Calculated properties

gas-phase dissociation CrO2(NEtMe)2⁺ → CrO2(NEtMe)⁺ (rearranged) + NEtMe
functional: ωB97M-V//ωB97X-D3(BJ)
remark: not checked against measurements; the double hybrid and the other functionals disagree; spin-contaminated; a ground state's spin is unsure
dissociation energy at 0 K: 3.37 eV

bare Ni(111), Co atom (in C6H5CoO; bonded to 6 C, and to 2 Ni of the surface) of the adsorbed product of the step CoCp(CO)2 → Co(C5H5)(CO)* + CO*, coverage 1.20 per nm²
functional: PBEsol ΔSCF on r2SCAN+rVV10 geometries
remark: not checked against measurements; the product may have lower forms; about the mean of a spin-split line; less sure for a transition metal in a compound
core-level Co 2p3/2 binding-energy shift (relative to Co bonded to 7 C in gaseous CoCp(CO)2, after adding the adsorbate-free surface's work function): -2.49 eV